First-principles data

Within LDA, a (100)-oriented BaIn2Te4 surface [I422] (16.9 Å thin film) is found to have a calculated bandgap of 1.11 eV. Within r²SCAN+rVV10, Ir3NiPt2 [P-1] is found to have a D(E) averaged from about 0.4 eV below to about 0.4 eV above E_F of 1.240 states/eV per atom. Within BEEF-vdW, a (110)-oriented D03 Fe3Ge surface (8.0 Å thin film) (remark: doubtful: it includes the strain energy of another functional's geometry) is found to have a surface energy σ of 1.81 J/m². Cd3HgS4 [Pm] was studied in PBEsol, where its m_e* equals 0.07 mₑ.